Simulation summary

- Al₃Fe₂ in P3̄m1, #164: WC (remark: not the ground state) net magnetic moment μ 0.70 μ_B/atom